{"formula": "CdMgSSe", "sg": "Pmm2", "xc": "DFT-PBEsol", "softest optical mode frequency at q = 0 (negative if unstable) [1/cm]": 61.84, "average high-frequency dielectric constant": 5.523, "direction-averaged lattice contribution to the thermal conductivity at 300 K [W/(m·K)]": 7.956, "lattice thermal conductivity (κ_xx + κ_yy + κ_zz)/3 at 300 K with one isotope per element [W/(m·K)]": 8.203, "long-wavelength index of refraction (isotropic average)": 2.350}
{"formula": "CoNi2In3", "sg": "P4/mmm", "xc": "PET-OMat-S (machine-learned potential)", "softest optical mode frequency at q = 0 (negative if unstable) [1/cm]": 78.56}
{"formula": "Cu3In3SiSe8", "sg": "P-4", "case": "on the lattice of Cu3Ga3SiSe8", "xc": "DFT-HSE06", "softest optical mode frequency at q = 0 (negative if unstable) [1/cm]": 46.17}
{"formula": "Pb3HgS2Te2", "sg": "P3m1", "xc": "DFT-PBEsol", "softest optical mode frequency at q = 0 (negative if unstable) [1/cm]": 16.16}
{"formula": "tetragonal perovskite SRO", "sg": "I4/mcm", "case": "+2% uniaxial strain along [001], other dimensions held", "xc": "DFT-r2SCAN", "softest optical mode frequency at q = 0 (negative if unstable) [1/cm]": -41.64}
{"formula": "orthorhombic Sb2Se3", "sg": "Pnma", "case": "-2% biaxial strain in the (010) plane", "xc": "r²SCAN+D3(BJ)", "softest optical mode frequency at q = 0 (negative if unstable) [1/cm]": 19.17}
{"formula": "HfCuZn6", "sg": "P4/mmm", "xc": "DFT-PBEsol", "softest optical mode frequency at q = 0 (negative if unstable) [1/cm]": 48.83}
{"formula": "Sr2AgMg", "sg": "P4/mmm", "xc": "MACE-MPA-0 (machine-learned potential)", "softest optical mode frequency at q = 0 (negative if unstable) [1/cm]": 62.40}
{"formula": "Sn2Pt2S7Te", "sg": "Cm", "case": "+3.6% shear strain between [001] and [010]", "xc": "DFT-r2SCAN", "softest optical mode frequency at q = 0 (negative if unstable) [1/cm]": 71.07}
{"formula": "CaZnAl2", "sg": "R-3m", "xc": "DFT-PBEsol", "softest optical mode frequency at q = 0 (negative if unstable) [1/cm]": 61.98}
{"formula": "KMgSbCl6", "sg": "P312", "xc": "PET-MAD-S 1.6 (machine-learned potential)", "softest optical mode frequency at q = 0 (negative if unstable) [1/cm]": 22.99}
{"formula": "ScGe2SbTe5", "sg": "Cm", "xc": "optB88-vdW", "softest optical mode frequency at q = 0 (negative if unstable) [1/cm]": -28.60}